Q: What does HSE06 give for Si-substituted Ti site in an a-HfO2 layer stack contacted by TiN(001) electrodes (interface 1, first electrode layer from the oxide, 5 nitrogen and 1 oxygen neighbours, N = 8.6×10¹³ cm⁻²) (remark: one site in one model; a hybrid's energy for a metal is a doubtful reference; not checked against measurements)?
A: The formation energy E_f with EF set by the electrode (Si and hcp Ti references) is 3.72 eV.

Q: What does r²SCAN+rVV10//rev-vdW-DF2 give for AlH3(N(CH3)3) adsorbed on Al/Ni-terminated NiAl(110) precovered with 0.6 iPr-amd per nm² (1.64 nm² cell, iPr-amd: N,N'-diisopropylacetamidinate) (remark: the same calculation in rev-vdW-DF2 missed its lab check on clean surfaces)?
A: The Ead (negative = bound) is -2.26 eV.

Q: What does r2SCAN give for an O atom (bonded to 2 In and 1 Ga; 2.74 Å from the defect) at an O vacancy holding one H (charge -1; as H on metal; the missing O was bonded to 2 In and 2 Ga; nearest metals Ga at 1.7 Å, Ga at 1.9 Å, In at 2.9 Å, In at 3.4 Å and In at 3.4 Å) in In-Ga-Zn oxide (amorphous, 3:2:1 metal atomic ratio) (remark: not checked against measurements; a learned potential made the glass; it may ionize in a larger cell; metals trap two of the electrons, and in HSE06 such forms are almost never as stable as charge +1; includes a lasting rearrangement of the glass; without the cell's charged background, about 0.2 eV higher per unit of positive charge; with the core hole its sign may differ)?
A: The initial-state contribution to the O 1s binding energy shift from the average over O atoms in the defect-free film is 0.32 eV and the initial-state O 1s core-level binding energy shift relative to the same atom in the defect-free structure is 0.28 eV.

Task: estimate the PBEsol on r²SCAN+rVV10 geometries result for a KNbO3(001) thin-film capacitor (polar tetragonal P4mm phase) with Ni-terminated NiAl(001) electrodes at zero bias (short circuit) (16 cation planes thick, ending in NbO2 below and KO above, CsCl-type NiAl strained to fit the film, abrupt single-domain model, polarized toward the top interface, reached by spontaneous reversal from the opposite polarity) (remark: not checked against measurements; sensitive to the k-mesh; carriers spilled into the film in r2SCAN+rVV10, so barriers and fields reflect a pinned band edge, not the interface).
Answer: out-of-plane electric field in the film (negative when opposite to the polarization) -0.4 MV/cm

Task: estimate the r²SCAN+rVV10 result for the removal of one surface atom as AlCl3(g) on initially unpassivated RuAl(110) with chlorine adsorbed to an areal density of 12.0 atoms/nm² (periodic surface cell, 1.00 nm² in area) (remark: not checked against measurements; a rebuilt layer, which a real surface needn't reach; an upper bound; r2SCAN+rVV10's magnetism here may be an artefact).
Answer: energy of removal at the most favourable site found, using surface ligands where any are needed 1.62 eV

Q: What does r2SCAN give for an O atom (bonded to 1 In and 2 Ga; 3.05 Å from the defect) at interstitial H (charge -1; as a hydroxyl; nearest metals Zn at 2.4 Å, Ga at 2.5 Å, Zn at 2.6 Å, Ga at 2.6 Å and In at 3.1 Å) in In-Ga-Zn oxide (amorphous, 1:4:1 metal atomic ratio) (remark: such values missed their lab check; a learned potential made the glass; metals trap two of the electrons, and in HSE06 such forms are almost never as stable as charge +1; includes a lasting rearrangement of the glass)?
A: The ¹⁷O quadrupole coupling constant (C_Q) is 5.30 MHz and the EFG asymmetry parameter η is 0.12.

Task: estimate the B3LYP-D4/C-PCM with no outer waters result for aqueous-phase [In(C2H4NO2)3] (distorted octahedral, singlet, ligand bound by 3 amine N and 3 carboxyl O; ligand, in any protonation state: glycinate).
Answer: d(N–H) of the most positively charged hydrogen 1.023 Å, zero-point energy 552.7 kJ/mol and coordination number of In 6

Task: estimate the DD-r²SCAN result for the H-H pair (H_i–H_i) in beta-silicon nitride (net magnetization 1 μB (q = -1), 0 μB (q = -2), metastable geometry for q = -2) (remark: one charge is never the lowest (negative U); a lower electronic state was found; the pair isn't bound at some charges; such values missed their lab check).
Answer: FWHM at 0 K of the luminescence from hole capture by a centre of charge -2 0.83 eV

Q: What does r²SCAN+rVV10 give for (Ca, W) co-doped monoclinic HfO2 (P21/c) with 6.25% Ca and 6.25% W on the cation sites (zero external stress, random alloy modelled by one Hf28Ca2W2O64 SQS) (remark: not checked against measurements)?
A: The relative energy with respect to the ferroelectric Pca2_1 phase is -32.3 meV per formula unit.

Task: estimate the RPBE//rev-vdW-DF2 result for H2O adsorbed on the Ru(10-15) surface at an ethylbenzene precoverage of 1.8 nm⁻² (1.69 nm² cell, PhEt: ethylbenzene) (remark: the same calculation in rev-vdW-DF2 missed its lab check on clean surfaces; the clean surface's cell may differ in width).
Answer: adsorption energy relative to that on the clean surface (positive = destabilized) 0.26 eV

Task: estimate the rev-vdW-DF2 result for a bilayer of α-In2Se3-type In2S3 (fourfold side up) on α-In2Se3-type In2S3 (fourfold side down) in AbBcA AcBbA stacking (under -2% biaxial strain, stacking listed bottom to top, anions in uppercase) (remark: not checked against measurements; a layer's own planes slip at some shifts, so it may keep its form only by symmetry).
Answer: energy measured from that of the AbBcA BaCcB stacking sequence 87.77 meV per unit cell and distance from the top atomic plane of the lower layer to the bottom atomic plane of the upper layer 3.653 Å

Task: estimate the r2SCAN result for an O atom (bonded to 1 In and 3 Zn; 3.69 Å from the defect) at interstitial H (charge +1; as a hydroxyl; nearest metals Zn at 2.2 Å, Zn at 2.5 Å, In at 2.6 Å, In at 2.6 Å and In at 2.8 Å) in amorphous In-Zn mixed oxide with a molar In-to-Zn ratio of 1:2 (remark: not checked against measurements; a learned potential made the glass; without the cell's charged background, about 0.2 eV higher per unit of positive charge; with the core hole its sign may differ).
Answer: initial-state contribution to the O 1s binding energy shift from the average over O atoms in the defect-free film 0.11 eV and initial-state O 1s core-level binding energy shift relative to the same atom in the defect-free structure 0.13 eV

Task: estimate the r2SCAN result for polar orthorhombic (Pca21) Hf0.5Zr0.5O2 with Ti on 12.5% of the cation sites ((111) thin film under -2% epitaxial strain, equal biaxial, one Hf14Zr14Ti4O64 SQS supercell, single-domain, Cartesian 1 along the longest lattice vector of the polar cell, 3 along +P with fluorite as the zero of polarization) (remark: not checked against measurements).
Answer: piezoelectric constant e33 -2.03 C m⁻², piezoelectric constant e31 -2.56 C m⁻², piezoelectric constant e32 -2.26 C m⁻², piezoelectric constant e15 -0.43 C m⁻² and piezoelectric constant e24 0.84 C m⁻²

Task: estimate the rev-vdW-DF2 result for an ordered monolayer of the amine C8H19N (R-NH2 → RNH2*, R = octyl) on pristine Ni(111) (packing density 3.85 molecules/nm², 1 per supercell) (remark: this kind of calculation missed its lab check; such changes were mostly too negative).
Answer: Φ_coated − Φ_uncoated -2.70 eV

Q: What does r2SCAN give for the Cu-Pd compound Cu3Pd (Pm-3m) (L1₂ structure)?
A: The Bader charge of Cu on the site with 8 Cu and 4 Pd neighbors is 0.13 e and the Bader atomic charge on Pd, site with 12 Cu neighbours is -0.38 e.

Task: estimate the LAK on r²SCAN geometries result for an O atom (bonded to 3 Ga; 2.89 Å from the defect) at an O vacancy holding one H (charge -1; as H on metal; the missing O was bonded to 2 In and 2 Ga; nearest metals In at 1.8 Å, Ga at 2.0 Å, In at 2.1 Å, Ga at 2.5 Å and Ga at 3.7 Å) in amorphous In-Ga oxide (In:Ga = 1:2) (remark: such values missed their lab check; a learned potential made the glass; metals trap two of the electrons, and in HSE06 such forms are almost never as stable as charge +1).
Answer: ¹⁷O quadrupole coupling constant (C_Q) 4.85 MHz

Q: What does r2SCAN give for the H-Zn pair (H_i–Zn_Al) in sapphire (aluminum oxide) (net magnetization 0 μB (q = 0), 1 μB (q = -1), metastable geometry for q = -1) (remark: one charge is never the lowest (negative U); one vibration describes it poorly; from an extrapolated curve; such barriers missed their lab check, and real ones can be far lower)?
A: The electron capture barrier Eb (classical, CCD, initial charge state q = 0) is 0.80 eV and the ΔEb for e⁻ capture (Marcus), initial charge state 0 is 0.52 eV.

Q: What does HSE06 ΔSCF on r²SCAN geometries give for Ga on Si's site next to interstitial Na in α-quartz SiO2 (P3221) (charge 0, atom: Ga with 4 O at 1.78 to 1.85 Å, part of the defect) (remark: such values missed their lab check, which had only other elements)?
A: The Ga 2p XPS chemical shift vs. Ga on the Si site (q = -1) is 1.26 eV.

Task: estimate the B3LYP-D4/C-PCM result for OH⁻-mediated Si–O bond scission in the SiO2 model cluster Si(OSiH3)F2-OSiH3 in water (no extra explicit waters, [etchant] = 1 mol/L, by an associative mechanism) (remark: this method missed its lab check; with so few waters the barrier may be far off).
Answer: G(top) − G(bottom) at 25 °C for the two points that set the ωB97M-V barrier 68.7 kJ/mol

Q: What does G₀W₀@r²SCAN + r²SCAN relaxation energies give for Re on Ga's site in GaAl7N8 (Cm) (an ordered alloy) (remark: spin-orbit coupling matters here, and is left out; less sure for a partly filled d or f shell; a charge may not be stable; an unsure finite-size correction; the host's gap may be too narrow; not converged with the cell's size; not checked against measurements)?
A: The E(+3/+4) - E_VBM is 0.20 eV.

Task: estimate the r2SCAN result for an unsupported (10-11) film with a thickness of 2.9 nm, made of titanium (P63/mmc) (thickness 26 atomic layers, two Ti-terminated surfaces, each cut 0.37 Å above the underlying layer, T = 300 K, I ∥ [11-2-3]) (remark: not checked against measurements; magnetic here, unlike the bulk, perhaps spuriously; functionals differ widely on its moments).
Answer: width-normalized ballistic conductance at ΔEF = -0.2 eV 15.6 G₀/nm, width-normalized ballistic conductance at ΔEF = -0.1 eV 15.3 G₀/nm, width-normalized ballistic conductance at ΔEF = +0.1 eV 18.7 G₀/nm and width-normalized ballistic conductance at ΔEF = +0.2 eV 20.8 G₀/nm

Q: What does r²SCAN with a full core hole give for an O atom (neighbours Ga at 1.82 Å (which has 4 O), Ga at 1.84 Å (5 O), Ga at 2.34 Å (4 O); 2.8 Å from the defect) at an O vacancy (charge 0; the missing O was bonded to 3 Ga; nearest metals Ga at 1.7 Å, Ga at 1.7 Å, Ga at 2.1 Å, Ga at 3.1 Å and Ga at 3.2 Å) in Ga2O3 in the amorphous phase (remark: such values missed their lab check; a learned potential made the glass)?
A: The O K-edge onset energy relative to that of the same atom in the defect-free cell is -0.63 eV and the O K-edge XAS centroid shift vs. the same atom in the defect-free structure is -0.48 eV.

Q: What does r2SCAN give for C trapped at a vacancy in Hf (P63/mmc) (vacancies in equilibrium, under 1 bar each of CH4 and H2, if no compound forms) (remark: not checked against measurements; a site further from the vacancy may bind it more)?
A: The log10 of the equilibrium concentration of dissolved C in atoms per host atom at 100 °C is -12.9 and the log10 of the equilibrium concentration of dissolved C in atoms per host atom at 400 °C is -4.5.

Q: What does harmonic transition-state theory on optB88-vdW//rev-vdW-DF2 give for the reaction Si2H6* + F* → SiH3SiH2* + HF* on Si/Ti-terminated Ti5Si3(0001) (remark: the same calculation in rev-vdW-DF2 missed its lab check on barriers; the program warned about an electronic state; a much lower path may exist)?
A: The log10(kf/s⁻¹) at 200 °C, per site at unit coverages is -17.4, the log10(kf/s⁻¹) at 300 °C, per site at unit coverages is -11.9, the log10(kf/s⁻¹) at 400 °C, per site at unit coverages is -8.1 and the log10 kb (s⁻¹ per site, unit coverages) at 300 °C is 6.4.